Q: What does r²SCAN+rVV10 give for C7H16B9N [Cc, no. 9]?
A: The average Bader volume of C is 10.5 Å3, the average Bader volume of H is 8.7 Å3, the average Bader volume of B is 5.9 Å3 and the average Bader volume of N is 13.0 Å3.

Q: What does r2SCAN give for intermetallic ZrMnAu4 [P4/mmm, no. 123]?
A: The DOS at EF is 0.39 per eV per atom.

Q: What does r2SCAN give for intermetallic ZnGa12Al6 [R-3, no. 148]?
A: The ε2 at 0.5 eV excluding the intraband (Drude) term is 329, the ε2 at 0.75 eV excluding the intraband (Drude) term is 190, the ε2 at 1 eV excluding the intraband (Drude) term is 119, the ε2 at 1.25 eV excluding the intraband (Drude) term is 77, the ε2 at 1.5 eV excluding the intraband (Drude) term is 48 and the ε2 at 2 eV excluding the intraband (Drude) term is 22.

Task: estimate the r2SCAN result for Y2RuPdAl4 [Amm2].
Answer: average Bader volume of Y 16.0 Å3, average Bader volume of Ru 34.3 Å3, average Bader volume of Pd 31.2 Å3 and average Bader volume of Al 13.6 Å3

Q: What does r²SCAN+rVV10 give for CdZnGeSe4 [I-4, no. 82]?
A: The NN Ge–Se separation is 2.38 Å, the NN Zn–Se separation is 2.48 Å and the NN Cd–Se separation is 2.63 Å.

Q: What does r2SCAN give for intermetallic Mg2Zn4Ga3 [P-1, no. 2]?
A: The DOS at EF is 0.27 per eV per atom.

Q: What does r²SCAN+rVV10 shifted to the HSE06 gap give for Ag2In2Se3S [C2, no. 5]?
A: The calculated excess of the optical onset over the energy gap is 0.11 eV, the photon energy hν at the 10 per micron onset of direct absorption is 2.53 eV, the direct optical absorption coefficient α at λ = 589 nm is 7.0 per μm and the ideal solar conversion efficiency of a 0.5 micron thick PV cell without phonon-assisted absorption is 30.2 %.

Task: estimate the r²SCAN+rVV10 shifted to the HSE06 gap result for Ca3PBr3 [P21/m].
Answer: n(0) 2.05, ε∞ 4.20, real part of the complex refractive index at 589 nm 2.17, Δn(λ → ∞) 0.030, birefringence value (Δn) at λ = 589 nm 0.062 and photon energy hν at the 1 per micron onset of direct absorption 2.77 eV

Q: What does r²SCAN+rVV10 give for C24H36F3NO2 [P1, no. 1]?
A: The elastic stiffness constant C11 is 16.0 GPa, the elastic stiffness constant C12 is 7.4 GPa, the elastic stiffness constant C13 is 8.3 GPa, the elastic stiffness constant C22 is 17.7 GPa, the elastic stiffness constant C23 is 7.7 GPa and the elastic stiffness constant C33 is 20.0 GPa.

Q: What does r2SCAN give for intermetallic SrLaAgAu [Amm2, no. 38]?
A: The average Bader volume of Sr is 20.7 Å3, the average Bader volume of La is 26.4 Å3, the average Bader volume of Ag is 33.4 Å3 and the average Bader volume of Au is 35.5 Å3.

Task: estimate the r²SCAN+rVV10 result for Rb2ZnSnCl6 [P1].
Answer: NN Zn–Cl separation 2.25 Å, NN Sn–Cl separation 2.52 Å and NN Rb–Cl separation 3.26 Å

Q: What does r2SCAN give for magnesium iridium palladium boride (MgIrPd2B) [P4/mmm, no. 123]?
A: The lightness (L*) is 83, the a* is -2, the b* is 3 and the C*ab is 4.

Task: estimate the r²SCAN+rVV10 result for Rb2CaCuCl5 [Cmc21].
Answer: ΔEf -2.10 eV/atom

Task: estimate the r²SCAN+U result for barium strontium chromium oxide (Ba2SrCr2O6) [I4/mmm, no. 139].
Answer: NN Cr–O separation 1.88 Å, NN Sr–O separation 2.60 Å and NN Ba–O separation 2.74 Å

Task: estimate the r2SCAN result for intermetallic SrPd2Ga3 [Cmcm, no. 63].
Answer: per-atom electron population of the occupied Pd(4d) states 9.3, barycentre of the filled part of the Pd 4d band referenced to the Fermi energy -3.63 eV, per-atom electron population of the occupied Ga(4s) states 1.2, barycentre of the filled part of the Ga 4s band referenced to the Fermi energy -6.72 eV, per-atom electron population of the occupied Ga(4p) states 2.3 and barycentre of the filled part of the Ga 4p band referenced to the Fermi energy -3.13 eV

Task: estimate the r2SCAN result for BaLa2IrO6(O2) [P2/m, no. 10].
Answer: bulk modulus K 120 GPa

Q: What does r²SCAN+rVV10 give for C8H7Cl4N2O2 [P2_1/m, no. 11]?
A: The optical absorption per unit volume of a small spherical particle in water between 400 and 700 nm is 3.9 μm²/μm³ and the optical absorption per unit volume of a small spherical particle in water between 700 and 1350 nm is 0.61 μm²/μm³.

Q: What does r2SCAN give for Na2Ca4ZrNbSi4O17F [P2_1, no. 4]?
A: The hydrostatic pressure coefficient of the energy gap is 16.1 meV/GPa, the calculated V(dE_g/dV) is -1.71 eV, the calculated direct band gap deformation potential ∂Eg,dir/∂ln V is -1.74 eV and the modulus of hydrostatic compression is 106 GPa.

Task: estimate the HSE06 result for rubidium lithium erbium chloride (RbLiErCl5) [C2/c, no. 15] (remark: 4f levels left out).
Answer: calculated lowest direct bandgap 6.44 eV

Task: estimate the r²SCAN+U result for barium iron niobium oxide (BaFe2Nb2O9) [Fmm2, no. 42].
Answer: average Bader charge of Ba 1.58 e, average Bader charge of Fe 1.88 e, average Bader charge of Nb 2.90 e and average Bader charge of O -1.24 e

Task: estimate the r2SCAN result for titanium gallium hydride (Ti3GaH) [Pm-3m, no. 221].
Answer: R(450 nm) 47 %, R(550 nm) 52 %, R(633 nm) 55 % and R(650 nm) 56 %

Q: What does r2SCAN give for calcium iridium zinc germanide (Ca2Ir2ZnGe3) [Cm, no. 8]?
A: The width of the hyperbolic region is 0.00 eV and the average interband dielectric loss factor ε″ over the 800–2500 nm band is 33.

Task: estimate the r2SCAN result for TiCoIrIn [F-43m].
Answer: Ti 3d contribution to N(EF) in states per eV per Ti atom 0.50, Co 3d contribution to N(EF) in states per eV per Co atom 0.27, Ir 5d contribution to N(EF) in states per eV per Ir atom 0.26, In 5s contribution to N(EF) in states per eV per In atom 0.020 and In 5p contribution to N(EF) in states per eV per In atom 0.19

Q: What does r²SCAN+rVV10 give for sodium lead cerium selenide (Na2PbCeSe4) [P2/m, no. 10]?
A: The volume per atom is 26.9 Å^3/atom.